Computed values

Calculations on orthorhombic Na5H4Cl in Immm, #71 with DFT (PBEsol) (remark: doubtful) yield a directionally averaged hole effective mass (harmonic mean) of 1.712 m_0.